DFT results

KAsS3 [Immm]
functional: DFT-r2SCAN
V/N: 28.0 Å^3/atom

SrPS4 [P-1, #2]
functional: DFT (LDA)
harmonic mean of the directional hole effective masses: 0.767 m_0

B20 PtAl [P2_13, #198]
functional: DFT-r2SCAN
a: 4.878 Å
calculated density: 12.70 g/cm^3
mean nearest-neighbour distance: 2.603 Å
lab value: a = 4.864 Å (FeSi type (B20)), density = 12.8 g/cm³ (X-ray)

AlV3C2N2 [P-6m2]
functional: DFT-r2SCAN
remark: doubtful
V/N: 9.1 Å^3/atom

TiMoGe (titanium molybdenum germanide) [Pnma, #62]
functional: DFT-r2SCAN
a: 6.789 Å
lattice parameter b: 3.398 Å
lattice constant c: 8.224 Å
calculated density: 7.579 g/cm^3
mean nearest-neighbour distance: 2.567 Å
shortest Ge–neighbor distance in the first coordination shell: 2.529 Å

carbon ditelluride (CTe2) [Pbcn, #60], under 0.5 GPa pressure
functional: HSE06+D3
maximum first-shell C–neighbour separation r_max: 1.895 Å
(V − V0)/V0: -10.09 %

Fe7InN2 (iron indium nitride) [Fm-3m, #225]
functional: DFT-PBEsol
net magnetization: 1.28 μ_B/atom

intermetallic Mn3Fe3Co2Pt2 [P4mm, #99]
functional: DFT-r2SCAN
net magnetization: 2.44 μ_B/atom

LuTa3O9 (lutetium tantalum oxide) [Pnma, #62]
functional: DFT-HSE06
computed band gap Eg: 4.28 eV

AuCu3-type PuAl3
functional: DFT-PBEsol
calculated density: 7.246 g/cm^3
mean nearest-neighbour distance: 2.975 Å
a: 4.207 Å
average distance from the Al site to its 12 nearest neighbors: 2.975 Å
lab value: density = 6.862 g/cm³ (cubic, form stable above 1483 K, X-ray density), a = 4.262 Å (Cu3Au type)

NbCo3Si5 (niobium cobalt silicide) [I-4m2, #119]
functional: SCAN+rVV10
mean density of states in a window of roughly ±0.2 eV centred on EF: 0.304 states/eV per atom

BaYCuTe3 (barium yttrium copper telluride) [Cmcm, #63]
functional: vdW-DF3-opt1
ΔHf: -1.28 eV/atom

tin antimonide (SnSb) [Pmna, #53]
functional: DFT-r2SCAN
mean density of states in a window of roughly ±0.4 eV centred on EF: 0.462 states/eV per atom

Hf3Ti2S5Se5 [Cm], -3% biaxial strain in the (010) plane
functional: rev-vdW-DF2
mean density of states in a window of roughly ±0.4 eV centred on EF: 0.243 states/eV per atom

indium vanadate (InVO4) [I4_1/a, #88]
functional: B1WC
computed minimum direct energy gap: 3.193 eV

platinum(II,IV) oxide (Pt3O4) [Pm-3n, #223]
functional: WC
computed band gap Eg: 0.00 eV

LiNbO3-type magnesium titanate [R3c, #161], under biaxial strain of -1% in the (0001) plane
functional: DFT-PBEsol
effective mass of electrons: 1.79 m_0

Hf2TiGeO8 [Cmmm, #65]
functional: vdW-DF
V/N: 11.9 Å^3/atom

Ta4Nb3 [P6/mmm], on the lattice of Ta4V3
functional: DFT-PBEsol
mean density of states in a window of roughly ±0.2 eV centred on EF: 0.764 states/eV per atom
G_VRH: 86.35 GPa
Young's modulus (Voigt–Reuss–Hill average): 237.2 GPa
second-order elastic constant C11: 468.8 GPa
second-order elastic constant C12: 281.3 GPa
second-order elastic constant C13: 200.1 GPa

Sn2SeTe, sheet
functional: DFT-r2SCAN
ionisation energy: 4.41 eV

rock-salt strontium oxide [Fm-3m, #225]
functional: PET-OMat-S (machine-learned potential)
G_VRH: 55.28 GPa
Young's modulus (Voigt–Reuss–Hill average): 135.9 GPa
second-order elastic constant C11: 159.1 GPa
second-order elastic constant C12: 45.70 GPa
second-order elastic constant C44: 54.35 GPa
polycrystalline Poisson's ratio ν (Hill average): 0.229
lab value: shear modulus = 58.1 GPa (298 K), Young's modulus = 143 GPa (cubic, polycrystal, 293 K), C11 = 160.1 GPa (cubic, single crystal, 300 K), C12 = 45 GPa, C44 = 55.6 GPa (rocksalt), Poisson's ratio = 0.21

PoBiBr [P3m1]
functional: PET-MAD-S 1.6+D3(BJ) (machine-learned potential)
B0: 25 GPa

Cu2ZnSnS2Se2 [P1]
functional: DFT-r2SCAN
a: 5.535 Å
lattice parameter b: 5.551 Å
lattice constant c: 6.805 Å
calculated density: 5.175 g/cm^3
mean nearest-neighbour distance: 2.348 Å

InGa5PSb5 [P3m1, #156]
functional: DFT-r2SCAN
B0: 54 GPa

Sr2Hf2ZrO8 (strontium hafnium zirconium oxide) [C2/m, #12], at the lattice parameters of Ba2Hf2ZrO8
functional: DFT-PBEsol
effective mass of electrons: 1.26 m_0

intermetallic La2Pt [Pnma, #62]
functional: TPSS
mean density of states in a window of roughly ±0.4 eV centred on EF: 1.012 states/eV per atom

C2H8ClNOGe [P-1, #2], under 3 GPa pressure
functional: rev-vdW-DF2
effective mass of electrons: 1.17 m_0

Cu5Ge (copper germanide) [R32, #155], under uniaxial strain of +1.5% in the [11-20] direction
functional: DFT-r2SCAN
mean density of states in a window of roughly ±0.2 eV centred on EF: 0.276 states/eV per atom
ΔE vs. the undeformed cell: 1.049 meV per atom
uniaxial stress (tension positive): 1.882 GPa

Ni6Ga2Cd [C2/m]
functional: HSEsol
computed band gap Eg: 0.00 eV

Ga5P3As2 [C2, #5], under biaxial strain of -1% in the (010) plane
functional: DFT-r2SCAN
maximum first-shell P–neighbour separation r_max: 2.362 Å
out-of-plane strain ε⊥ for the (010) orientation: 0.819 %

intermetallic HfPd2In [P4/mmm, #123]
functional: PET-OMat-S (machine-learned potential)
G_VRH: 28.29 GPa
Young's modulus (Voigt–Reuss–Hill average): 79.21 GPa
second-order elastic constant C11: 207.7 GPa
second-order elastic constant C12: 79.61 GPa
second-order elastic constant C13: 101.7 GPa
second-order elastic constant C33: 209.2 GPa

InAlNSb [P3m1, #156]
functional: DFT-PBEsol
mean density of states in a window of roughly ±0.2 eV centred on EF: 0.242 states/eV per atom